Calculated properties

intermetallic Co7Ga3 (010) surface (space group C2/m, #12), 6.0 Å film; r2SCAN meta-GGA; density of states within about 0.2 eV of the Fermi level: 0.529 states/eV per atom; spin polarisation near the Fermi level: -40.60 %; largest spin moment on one atom: 2.104 μB
InSnBi (space group I4mm), (100) surface, 9.0 Å film; SOGGA; work function: 4.0 eV
rubidium potassium magnesium hydride (RbKMgH4) (space group I4mm, #107), neutral K on the Rb site, 63-atom cell, from the pure elements; r2SCAN meta-GGA; defect formation energy: -0.1 eV
Ge7S3Se2Te2 (space group Cm, #8), neutral Se on the Te site (site 2 of 2), 42-atom cell; GW (G₀W₀@PBEsol); calculated widest gap near the Fermi level: 0.239 eV; calculated gap between filled and empty levels: 0.239 eV
Bi3InSe6 (space group Cmc21); DFT (PBEsol); hole mass (harmonic mean over directions): 0.407 m_e; shear modulus (Hill average): 16.43 GPa; Young's modulus (Hill average): 44.06 GPa; Poisson's ratio (Hill average): 0.341; longitudinal speed of sound in a polycrystal: 3.082 km/s
HfAuAg (space group P4/nmm); DFT (PBEsol) (remark: without LO-TO splitting); top optical phonon: 163 cm⁻¹
TiSn4S5Se5, two-dimensional crystal; TASK; ionization potential: 6.3 eV
Tl2CdGeS4 (space group I-42m, #121); DFT (PBEsol); volume: 24 Å³ per atom
intermetallic Fe2Pt2Ni3 (space group I4/mmm, #139); BLYP+SOC; density of states within about 0.2 eV of the Fermi level: 1.254 states/eV per atom; largest spin moment on one atom: 2.642 μB; largest orbital moment on one atom, in size: 0.078 μB
iron digermanide (space group I4/mcm, #140), substitutional Co on the Ge site, 1 in 16; DFT (PBEsol); density of states within about 0.4 eV of the Fermi level: 0.624 states/eV per atom; spin polarisation near the Fermi level: -31.43 %; net spin moment of the cell: 10.63 μB; largest spin moment on one atom: 1.335 μB
Na (space group Im-3m), Bi substituting for Na, 1 in 32; r2SCAN meta-GGA; lattice constant a: 4.179 Å; mean distance from the doped site to its 8 nearest neighbours: 3.346 Å
yttrium germanide (YGe) (space group I41/amd, #141), (001) face, 5.3 Å film; HSE06 hybrid DFT (remark: doubtful); density of states within about 0.2 eV of the Fermi level: 0.540 states/eV per atom
hafnium zirconium nitride (Hf4ZrN4) (space group I4/m, #87), substitutional Ti on the Hf site, 1 in 16; r2SCAN meta-GGA; lattice constant a: 7.185 Å; lattice constant c: 4.490 Å; mean distance from the doped site to its 5 nearest neighbours: 2.200 Å; change in volume per atom: -0.815 %
intermetallic MgZr2Sn (100) surface (space group I4/mmm, #139), 6.5 Å film; r2SCAN meta-GGA; mean distance to the nearest neighbour: 3.059 Å; distance between the film's outermost nuclei: 4.489 Å; shortest distance between two atoms: 3.029 Å
intermetallic Ti2MoMn3 (space group P4/mmm, #123); DFT (PBEsol); density of states within about 0.2 eV of the Fermi level: 0.667 states/eV per atom; spin polarisation near the Fermi level: -22.53 %; shear modulus (Hill average): 93.76 GPa; Young's modulus (Hill average): 246.8 GPa; elastic constant C11: 418.8 GPa; elastic constant C12: 132.4 GPa
intermetallic LaYInGa (space group F-43m, #216); DFT (PBEsol); bulk modulus: 62 GPa
intermetallic Pd8AgZn2, film with its surfaces parallel to the (010) planes, about 10 Å thick (on the ordered crystal's own axes), with Pt for the outermost Pd; DFT (PBEsol); density of states within about 0.2 eV of the Fermi level: 1.146 states/eV per atom
SrAgCrSe3 (space group P21/m); r2SCAN meta-GGA; largest spin moment on one atom: 3.108 μB
barium strontium niobium oxide (Ba3SrNb2O9) (space group P-3m1, #164), substitutional Sc on the Nb site, 1 in 4; HSE06 hybrid DFT (remark: doubtful: a label or description may not fit the structure that was computed); mean distance from the doped site to its 3 nearest neighbours: 2.076 Å
intermetallic TaPd3 (100) surface (space group P21/m, #11), 9.5 Å film; HISS; density of states within about 0.2 eV of the Fermi level: 0.398 states/eV per atom
lithium gadolinium oxide (LiGdO2) (space group Pnma, #62), (001) face, 7.9 Å film; HSE06 hybrid DFT; electron affinity: 2.1 eV
Fe2Pt3Ni (space group P4/mmm), (110) surface, 3.8 Å film; PBEsol+DMFT; largest lasting moment of a d shell in the paramagnet: 3.011 μB; largest instantaneous moment of a d shell: 3.125 μB
intermetallic RhPd5 (space group P4/mmm, #123); AM05; calculated band gap: 0.0 eV
intermetallic Ca3Pt2In3 (space group P-62m, #189); PET-OMat-S (machine-learned potential) (remark: without LO-TO splitting); top optical phonon: 199 cm⁻¹
SrAsH (space group R3m, #160); r2SCAN meta-GGA; lattice constant a: 4.763 Å; lattice constant c: 10.25 Å
Ge7Si3C4 (space group Cm, #8), neutral Ge vacancy (site 5 of 7), 42-atom cell, from the pure elements; PET-OMat-S (machine-learned potential); defect formation energy: -1.3 eV
TmPt3 (space group Pm-3m), (111) surface, 4.7 Å film; LDA (VWN); spin polarisation near the Fermi level: -73.43 %; largest spin moment on one atom: 1.470 μB
KNaRu2O6 (space group C2/c), (001) surface, 13.7 Å film; r2SCAN meta-GGA (remark: not the ground state); net moment: 0.2 μB per atom
intermetallic MnCoPt2Ni2 (110) surface (space group P2/m, #10), 13.7 Å film; DFT (PBEsol); density of states within about 0.2 eV of the Fermi level: 1.202 states/eV per atom; spin polarisation near the Fermi level: -14.19 %; largest spin moment on one atom: 3.528 μB
CaCo2SiP (space group I4mm, #107); vdW-DF-cx; density of states within about 0.4 eV of the Fermi level: 0.633 states/eV per atom
intermetallic MgScZr2, film with its surfaces parallel to the (110) planes, about 9 Å thick; DFT (PBEsol); density of states within about 0.2 eV of the Fermi level: 1.445 states/eV per atom
titanium tungsten silicide (Ti3WSi8) (space group C222, #21), substitutional In on the Si site (next to 9 Si, 4 Ti and 1 W), 1 in 16; HSE06 hybrid DFT (remark: doubtful: it includes the strain energy of another functional's geometry); substitution energy: 1.8 eV